First-principles data

Si(111) with a monolayer of H (one on each outermost Si atom), etch step (*Si)3SiBr + HF(g) → (*Si)2SiBrF + *SiH (HF breaking the Si-Si back bond), 1.15 nm² cell
functional: r2SCAN+rVV10
remark: this method missed its lab check on barriers; other bonds change too
reaction barrier measured from the adsorbed initial state: 2.05 eV
E(TS) − E(separated reactants): 1.82 eV
activation energy of the reverse reaction: 1.98 eV

α-cristobalite SiO2 cut along the (101) plane and hydroxylated to 4.9 Q³ Si–OH groups per nm², etch step (*O)2HfF2 + H2O(g) → (*O)HfF2(OH) + *OH (H2O breaking the Hf-O back bond; once the site has reacted with 1 HF; Hf in place of the reacting Si atom; the site also has a dative bond to *OH), 1.63 nm² cell
functional: r2SCAN+rVV10
remark: this method missed its lab check on barriers
reaction barrier measured from the adsorbed initial state: 0.95 eV
E(TS) − E(separated reactants): -0.11 eV
reverse energy barrier ΔE‡ relative to an intermediate: 0.03 eV

NH2/NH-terminated β-Si3N4(0001) (6.0 NH2/nm², 6.0 NH/nm²), etch step (*N)2(*NH)SiCl + HF(g) + H2O(g) → (*N)2(*NH)SiF + HCl(g) + H2O(g) (HF replacing Cl, with H2O as the proton's relay), 1.50 nm² cell
functional: HSE06-D3(BJ)//r2SCAN+rVV10 with a CCSD(T) cluster correction
remark: r2SCAN+rVV10 missed its lab check on barriers
reaction barrier measured from the adsorbed initial state: 1.93 eV
E(TS) − E(separated reactants): 0.93 eV
energy barrier for the back reaction from the adsorbed product complex: 2.11 eV